Q: What does AM05 give for ordered Ta₀.₇₅Nb₀.₂₅Pd₂ (space group C2/m)?
A: The electronic density of states near the Fermi level (within about 0.4 eV) is 0.601 states/eV per atom.

Task: estimate the rev-vdW-DF2 result for Ti3C2N (space group P-3m1) (remark: doubtful: it includes the strain energy of another functional's geometry).
Answer: ΔEf -1.33 eV atom⁻¹

Q: What does HSE06 hybrid DFT give for In₂GaAl₃P₆ (space group P31m)?
A: The ΔEf is -0.55 eV atom⁻¹.

Q: What does DFT (PBEsol) give for BGaAlP₃ (space group P3m1)?
A: The computed lowest direct band-gap energy E_dir is 1.001 eV.